[HSE06 on r2SCAN geometries] amorphous In-Zn oxide (In:Zn = 1:5), Zn atom (bonded to 4 O; 2.59 Å from the defect) at interstitial H (charge -1; as a hydroxyl; nearest metals Zn at 2.4 Å, Zn at 2.4 Å, Zn at 2.6 Å, Zn at 2.8 Å and In at 2.9 Å) (remark: such values missed their lab check; a learned potential made the glass; it may ionize in a larger cell; metals trap two of the electrons, and in HSE06 such forms are almost never as stable as charge +1): nuclear quadrupole coupling constant C_Q of ⁶⁷Zn = 25.2 MHz
[HSE06 on r2SCAN geometries] amorphous multicomponent oxide with In, Ga and Zn cations in a mole ratio of 1:3:6, Zn atom (bonded to 3 O at 1.85 to 1.90 Å), defect-free, quenched sample 8 (remark: such values missed their lab check; a learned potential made the glass): nuclear quadrupole coupling constant C_Q of ⁶⁷Zn = 59.7 MHz
[HSE06 on r2SCAN geometries] amorphous gallium-zinc oxide (1:5 Ga:Zn), Zn atom (with a share of the trapped electrons; neighbours O at 1.91, 1.97 and 2.25 Å; nearest metal Zn at 2.49 Å; 4.9 Å from the defect) at interstitial H (charge -1; as a hydroxyl; nearest metals Zn at 2.5 Å, Zn at 2.5 Å, Zn at 2.8 Å, Zn at 2.9 Å and Ga at 3.0 Å) (remark: such values missed their lab check; a learned potential made the glass; metals trap two of the electrons, and in HSE06 such forms are almost never as stable as charge +1; includes a lasting rearrangement of the glass): nuclear quadrupole coupling constant C_Q of ⁶⁷Zn = 33.1 MHz, quadrupole asymmetry parameter η = 0.27
[HSE06 on r2SCAN geometries] amorphous gallium-zinc oxide (1:1 Ga:Zn), Zn atom (bonded to 4 O; 2.44 Å from the defect) at an O vacancy holding one H (charge -1; as H on metal; the missing O was bonded to 1 Ga and 3 Zn; nearest metals Zn at 1.7 Å, Ga at 1.7 Å, Zn at 1.8 Å, Zn at 2.1 Å and Zn at 3.7 Å) (remark: such values missed their lab check; a learned potential made the glass; it may ionize in a larger cell; metals trap two of the electrons): nuclear quadrupole coupling constant C_Q of ⁶⁷Zn = 11.0 MHz
[LAK on r2SCAN geometries] amorphous gallium-zinc oxide (1:2 Ga:Zn), Zn atom (bonded to 5 O; 3.93 Å from the defect) at an O vacancy (charge 0; the missing O was bonded to 1 Ga and 2 Zn; nearest metals Ga at 1.5 Å, Zn at 1.5 Å, Zn at 1.9 Å, Ga at 3.0 Å and Zn at 3.3 Å) (remark: such values missed their lab check; a learned potential made the glass): nuclear quadrupole coupling constant C_Q of ⁶⁷Zn = 28.6 MHz
[LAK on r2SCAN geometries] melt-quenched amorphous InGaZnO4 (quench rate 3 K/ps), Zn atom (neighbours O at 1.97, 1.99 and 2.02 Å; H at 1.66 Å; nearest metal Zn at 3.02 Å; 1.66 Å from the defect) at an O vacancy holding one H (charge -1; as H on metal; the missing O was bonded to 2 In and 2 Zn; nearest metals In at 1.7 Å, Zn at 1.9 Å, In at 2.1 Å, Zn at 2.4 Å and Ga at 3.4 Å) (remark: such values missed their lab check; a learned potential made the glass; it may ionize in a larger cell; metals trap two of the electrons, and in HSE06 such forms are almost never as stable as charge +1): nuclear quadrupole coupling constant C_Q of ⁶⁷Zn = 14.6 MHz, quadrupole asymmetry parameter η = 0.24
[HSE06 on r2SCAN geometries] amorphous In-Ga-Zn oxide (In:Ga:Zn = 1:1:2), Zn atom (bonded to 4 O at 1.86 to 2.01 Å), defect-free, quenched sample 8 (remark: such values missed their lab check; a learned potential made the glass): nuclear quadrupole coupling constant C_Q of ⁶⁷Zn = -18.4 MHz
[r2SCAN meta-GGA] amorphous indium-zinc oxide (1:3 In:Zn), Zn atom (bonded to 4 O; 2.48 Å from the defect) at interstitial H (charge +1; as a hydroxyl; nearest metals Zn at 2.4 Å, In at 2.5 Å, Zn at 2.5 Å, In at 2.6 Å and Zn at 3.0 Å) (remark: such values missed their lab check; a learned potential made the glass): nuclear quadrupole coupling constant C_Q of ⁶⁷Zn = 17.9 MHz, quadrupole asymmetry parameter η = 0.50
[r2SCAN meta-GGA] amorphous In-Ga-Zn oxide (In:Ga:Zn = 5:1:6), Zn atom (bonded to 4 O; 3.78 Å from the defect) at an O vacancy holding one H (charge -1; as H on metal; the missing O was bonded to 1 In, 1 Ga and 2 Zn; nearest metals Ga at 1.5 Å, Zn at 1.9 Å, In at 2.0 Å, Zn at 2.7 Å and Zn at 2.8 Å) (remark: such values missed their lab check; a learned potential made the glass; it may ionize in a larger cell; metals trap two of the electrons, and in HSE06 such forms are almost never as stable as charge +1): nuclear quadrupole coupling constant C_Q of ⁶⁷Zn = -19.1 MHz, quadrupole asymmetry parameter η = 0.41
[r2SCAN meta-GGA] amorphous indium-zinc oxide (1:2 In:Zn), Zn atom (bonded to 5 O; 2.48 Å from the defect) at two interstitial H from a split H2 (charge 0; as one H on metal and a hydroxyl; the metals nearest to either H are Zn at 1.6 Å, Zn at 2.4 Å, Zn at 2.4 Å, Zn at 2.5 Å and In at 2.6 Å) (remark: such values missed their lab check; a learned potential made the glass): nuclear quadrupole coupling constant C_Q of ⁶⁷Zn = 22.0 MHz, quadrupole asymmetry parameter η = 0.60
[HSE06 on r2SCAN geometries] amorphous multicomponent oxide with In, Ga and Zn cations in a mole ratio of 2:1:3, Zn atom (bonded to 4 O; 2.91 Å from the defect) at interstitial H (charge +1; as a hydroxyl; nearest metals In at 2.5 Å, In at 2.7 Å, In at 2.8 Å, Zn at 2.9 Å and Zn at 3.1 Å) (remark: such values missed their lab check; a learned potential made the glass): nuclear quadrupole coupling constant C_Q of ⁶⁷Zn = 32.3 MHz